First-principles data

compound, symmetry, system, functional, remark, result, observed
Ca2NBr, R-3m, "(11-20) surface, 3.7 Å film", DFT-LDA, -, electron affinity χ 2.20 eV, -
AgCdInSe3(010) surface, Cm, slab thickness = 4.3 Å, HSE, -, calculated band-gap energy 2.36 eV, -
Pd8AuSn2, P-1, "Al replacing Sn (Al_Sn), 1 out of 6", r²SCAN, -, "length of lattice vector a 4.102 Å; b-axis lattice constant 6.474 Å; lattice parameter c 7.307 Å; doped-site bond distance d_avg, averaged over the 12 nearest neighbours 2.798 Å; atomic volume change ΔΩ/Ω_0 -1.219 %", -
Be2CuGaTe4, I-42m, -, HSE, -, calculated largest gap near E_F 1.658 eV; calculated HOMO-LUMO gap 1.658 eV, -
Tl2HgGeTe4(100) surface, I-42m, slab thickness = 4.2 Å, HISS, -, calculated minimum direct band gap 1.397 eV, -
In6GaTe4Se3, Cm, "neutral In vacancy (site 3 of 6), 42-atom cell", HSE12s, -, average DOS within approximately ±0.4 eV of the Fermi level 0.313 states/eV per atom, -
MoRu4Ni3, Pmm2, -, r²SCAN, -, mean atomic volume 12.7 Å^3/atom, -
In3Ga3P2Sb4, Cm, "Sn substituting for In (site 1 of 3), 1 in 9", r²SCAN, -, substitutional energy 0.51 eV, -
In2GaAs3(100) surface, Cmc2_1, slab thickness = 8.2 Å, rMS-RPBEl, -, electron affinity χ 3.67 eV, -
HfZr5Ru4, P4/mmm, -, r2SCAN+SOC, -, average DOS within approximately ±0.2 eV of the Fermi level 0.484 states/eV per atom, -
MgLaCu(10-10) surface, P-62m, slab thickness = 6.6 Å, GGA-PBEsol, -, surface formation energy 1.09 J/m2, -
Ti3C2As, P6_3/mmc, "Si replacing C (Si_C), 1 out of 16", v2-sregTM, -, average DOS within approximately ±0.4 eV of the Fermi level 0.426 states/eV per atom, -
Ca3Au4Zn7, P-1, "neutral Au vacancy (5-fold site), 28-atom cell", rev-vdW-DF2, -, average DOS within approximately ±0.4 eV of the Fermi level 0.420 states/eV per atom, -
HgZn7Se8, Pm, "neutral Se vacancy (V_Se) (site 5 of 8), 32-atom cell, chemical potentials of the pure elements", r²SCAN, -, E_form 2.30 eV, -
Sc8TaSbS4, Amm2, -, OFR2, -, mean atomic volume 20.3 Å^3/atom, -
SrRuSb2(100) surface, P4/nmm, slab thickness = 8.7 Å, r²SCAN, -, average DOS within approximately ±0.2 eV of the Fermi level 0.861 states/eV per atom, -
ScMoO2(11-20) surface, R-3m, slab thickness = 10.6 Å, HSE, "doubtful: the cells may differ in a second way, such as a distortion that only some of them made, so their differences needn't come from the stated change", average DOS within approximately ±0.2 eV of the Fermi level 0.227 states/eV per atom, -
CdTe, Pbca, "(010) surface, 4.6 Å film", HSE, -, electron affinity χ 3.15 eV, CdTe (F-43m): electron affinity 4.28 eV (p-type)
LuPtAl, Pnma, "Hf replacing Lu (Hf_Lu), 1 out of 8", r2SCAN+SOC, doubtful: it includes the strain energy of another functional's geometry, substitutional energy 0.61 eV, -
orthorhombic SiSe2, Ibam, "Ru replacing Si (Ru_Si), 1 out of 12", optPBE-vdW, -, total spin magnetic moment of the cell 2 Bohr magnetons; maximum site-projected spin moment 1.063 Bohr magnetons, -
HfSn3S3Se5, P3m1, "Cl replacing S (Cl_S) (site 3 of 3), 1 out of 9", PBE0, doubtful, total spin magnetic moment of the cell 0.500 Bohr magnetons; maximum site-projected spin moment 0.048 Bohr magnetons, -
Ti3C, Immm, -, PET-OMat-S (machine-learned potential), -, mean atomic volume 14.6 Å^3/atom, -
Ca2Ir2InSn3, Cm, -, PET-OMat-S (machine-learned potential), -, lowest zone-centre optic mode frequency (negative when imaginary) 69.23 1/cm, -
Ti6As2O, C2/m, -, PBEsol+DMFT, -, largest long-lived d-shell local moment in the paramagnetic state 0.213 Bohr magnetons; maximum short-time (τ = 0) d-shell moment 1.669 Bohr magnetons; quasiparticle mass renormalisation 1.263, -